Calculated properties

| Formula | Symmetry | Functional | Calculated E_gap [eV] |
|---|---|---|---|
| ordered Cd0.75Zn0.25Te | I-42m | hybrid DFT (HSE06) | 1.7 |